| Formula | Symmetry | Theory | Result |
|---|---|---|---|
| TmAcNpO₆ | #163 | DFT-r2SCAN | first-neighbor distance r(Np–O) 2.07 Å; first-neighbor distance r(Tm–O) 2.22 Å; first-neighbor distance r(Ac–O) 2.55 Å |
| La₂Rh₅P₂ | #123 | DFT-r2SCAN | La 5d orbital occupancy per atom 2.1; occupied La 5d band centre relative to E_F -3.03 eV; La 4f orbital occupancy per atom 0.3; occupied La 4f band centre relative to E_F -2.13 eV; Rh 4d orbital occupancy per atom 8.3; occupied Rh 4d band centre relative to E_F -2.69 eV |
| Hf₄Rh₂In₅ | #10 | DFT-r2SCAN | hyperbolic bandwidth 0.00 eV; average interband contribution to Im(ε) in the 800–2500 nm range 40 |
| Pt5GaSn | P4/mmm | DFT-r2SCAN | ω_p 4.07 eV; Fermi velocity v_F (rms) 4.83 ×10⁵ m/s; electrical resistivity times electron MFP 17.1 ×10⁻¹⁶ Ω m²; lowest plasma frequency ω_p 3.69 eV; highest plasma frequency ω_p in any direction 4.25 eV; ρλ product along the best axis 15.2 ×10⁻¹⁶ Ω m² |